First-principles data

## pristine (111) facet of Al, ordered monolayer of the phosphonic acid C7H9O3P (R-PO(OH)2 → RPO3H* + ½ H2, R = benzyl)
r²SCAN+rVV10 on rev-vdW-DF2 geometries results
remark: this kind of calculation missed its lab check
molecular areal density of lowest energy per molecule (candidates 3.63, 4.15 and 4.84): 3.63 molecules/nm²